Formula & Symmetry & Functional & Range-separation parameter μ [Å⁻¹] \\
\hline
monoclinic BaBi2O4 (barium bismuth oxide) & C2/m, monoclinic & a fit to the RPA's screening (on r2SCAN's bands) & 1.22 \\
davemaoite (calcium metasilicate) & Pm-3m, cubic & a fit to the RPA's screening (on r2SCAN's bands) & 1.57 \\
rhombohedral ScNbNi2Sn2 intermetallic & R3m, rhombohedral & a fit to the RPA's screening (on r2SCAN's bands) & 1.38 \\
trigonal Ca4V2O9 (calcium vanadium oxide) & P-3c1, trigonal & a fit to the RPA's screening (on r2SCAN's bands) & 1.40 \\
corundum-type rhodium(III) oxide & - & a fit to the RPA's screening (on r2SCAN's bands) & 1.50 \\
monoclinic ScMoO4 (scandium molybdenum oxide) & C2/m, monoclinic & a fit to the RPA's screening (on r2SCAN's bands) & 1.43 \\
tetragonal AgGaGeSe4 & I-4, tetragonal & a fit to the RPA's screening (on r2SCAN's bands) & 1.21 \\
rhombohedral BiMgO3 (bismuth magnesium oxide) & R3, rhombohedral & a fit to the RPA's screening (on r2SCAN's bands) & 1.35 \\